First-principles data

At the LDA level, neutral antisite polonium on the lead sublattice in cubic Pb1 Po1 (Fm-3m) (32-site supercell) (remark: doubtful) shows a M_tot per cell of 0.374 μ_B and a maximum local spin moment of 0.085 μ_B.

According to HSE06, the (11-20) surface plane of hexagonal Cu1 Ga1 Zr1 (P-6m2) (t_film = 8.3 Å) has a calculated electronic band gap of 0.00 eV.